{"compound": "InAl5SbAs5", "space_group": "Cm, No. 8", "method": "MACE-MPA-0 (machine-learned potential)", "formation enthalpy [eV atom⁻¹]": -0.2}
{"compound": "D022 NbPd3", "space_group": "I4/mmm", "system": "+3.6% shear strain between [110] and [001]", "method": "r2SCAN meta-GGA", "average nearest-neighbor distance ⟨dNN⟩ [Å]": 2.755, "smallest first-neighbour distance of palladium [Å]": 2.751, "longest Pd bond length in the first coordination shell [Å]": 2.836}
{"compound": "MoRh2Al3", "space_group": "P4/mmm", "method": "PET-MAD-S 1.6 (machine-learned potential)", "arithmetic mean of the Voigt and Reuss shear moduli [GPa]": 78.59, "isotropic Young's modulus in the Voigt–Reuss–Hill (VRH) scheme [GPa]": 205.4, "C11 [GPa]": 287.5, "C12 [GPa]": 108.8, "C13 [GPa]": 149.6, "C33 [GPa]": 209.3}
{"compound": "Pb3SiGe8", "space_group": "P1", "method": "PET-OMat-S (machine-learned potential)", "formation enthalpy [eV atom⁻¹]": 0.2}